SnGeSi14 in P-42m by GFN1-xTB (tight binding) -> lowest q = 0 optical phonon frequency ν_opt (minus sign if imaginary) 68.22 cm-1
chalcopyrite AgAlSe2 in I-42d, at 3 GPa by DFT (PBE) -> lowest q = 0 optical phonon frequency ν_opt (minus sign if imaginary) 15.58 cm-1
Ti2Ga in P63/mmc, at 7.5 GPa by PET-OMat-S (machine-learned potential) -> lowest q = 0 optical phonon frequency ν_opt (minus sign if imaginary) 85.62 cm-1
CoAl2 in P-3m1, at 8 GPa by MACE-MPA-0 (machine-learned potential) -> lowest q = 0 optical phonon frequency ν_opt (minus sign if imaginary) 185.1 cm-1
ordered CsTa0.5Nb0.5O3 in P4/mmm by RPBE -> lowest q = 0 optical phonon frequency ν_opt (minus sign if imaginary) -410.5 cm-1
1T-TiSe2 in P-3m1, -2% biaxial strain in the (0001) plane by rev-vdW-DF2 -> lowest q = 0 optical phonon frequency ν_opt (minus sign if imaginary) 138.3 cm-1
Hg6SeS2Te3 in P31m, on the lattice of Cd6SeS2Te3 by Stillinger-Weber (force field) -> lowest q = 0 optical phonon frequency ν_opt (minus sign if imaginary) 43.66 cm-1
2H-WSe2 in P63/mmc, +2.4% biaxial strain in the (0001) plane by PET-OMat-S+D3(BJ) (machine-learned potential) -> lowest q = 0 optical phonon frequency ν_opt (minus sign if imaginary) 21.18 cm-1
LuTaO4 in Pnc2 by DFT (PBEsol) -> lowest q = 0 optical phonon frequency ν_opt (minus sign if imaginary) 91.26 cm-1
IrCoNiSi6 in Imm2 by PET-OMat-S (machine-learned potential) -> lowest q = 0 optical phonon frequency ν_opt (minus sign if imaginary) 104.5 cm-1
BaAuTeF in P4/nmm by PET-MAD-S 1.6+D3(BJ) (machine-learned potential) -> lowest q = 0 optical phonon frequency ν_opt (minus sign if imaginary) -31.15 cm-1
Ge2CO6 in C2 by MACE-MPA-0+D3(BJ) (machine-learned potential) -> lowest q = 0 optical phonon frequency ν_opt (minus sign if imaginary) 118.6 cm-1
Na2AuInP2 in P-4m2 by PET-OMAD-S (machine-learned potential) -> lowest q = 0 optical phonon frequency ν_opt (minus sign if imaginary) -45.65 cm-1
K2MgO2 in Immm by DFT (PBE) -> lowest q = 0 optical phonon frequency ν_opt (minus sign if imaginary) 80.68 cm-1
Nb2CrFe in P4/mmm by SevenNet-0 (machine-learned potential) -> lowest q = 0 optical phonon frequency ν_opt (minus sign if imaginary) 108.5 cm-1
Li7AgO4 in P-43m, on the lattice of NaLi7O4 by DFT (PBE) -> lowest q = 0 optical phonon frequency ν_opt (minus sign if imaginary) -61.10 cm-1, average electronic part of the relative permittivity 3.562, isotropically averaged refractive index n(λ → ∞) 1.887, ne − no 0.000
hexagonal tungsten bronze NaW3O9 in P6/mmm by PET-OMat-S (machine-learned potential) -> lowest q = 0 optical phonon frequency ν_opt (minus sign if imaginary) -376.8 cm-1
δ-WN in P-6m2, -2.25% biaxial strain in the (0001) plane, other dimensions held by DFT (PBEsol) -> lowest q = 0 optical phonon frequency ν_opt (minus sign if imaginary) 510.5 cm-1
SrPbF4 in P4/nmm by PET-MAD-S 1.6+D3(BJ) (machine-learned potential) -> lowest q = 0 optical phonon frequency ν_opt (minus sign if imaginary) -36.37 cm-1
GeSSe, sheet by PET-OMAD-S (machine-learned potential) -> lowest q = 0 optical phonon frequency ν_opt (minus sign if imaginary) 143.4 cm-1
pyrochlore La2Ti2O7 in Fd-3m, +2% biaxial strain in the (001) plane by DFT (PBEsol) -> lowest q = 0 optical phonon frequency ν_opt (minus sign if imaginary) -155.7 cm-1
Mn2FeNi9 in Cmmm by MEAM (force field) -> lowest q = 0 optical phonon frequency ν_opt (minus sign if imaginary) 110.1 cm-1
cubic BaCl2 in Fm-3m by DFT (PBE) -> lowest q = 0 optical phonon frequency ν_opt (minus sign if imaginary) 114.8 cm-1, average electronic part of the relative permittivity 2.891, isotropically averaged refractive index n(λ → ∞) 1.700, ne − no 0.000; vs experiment: BaCl2 (α, Pnma): refractive index 1.73 (at 589 nm)
ZrGeO4 in Cmmm by DFT-LDA -> lowest q = 0 optical phonon frequency ν_opt (minus sign if imaginary) 118.2 cm-1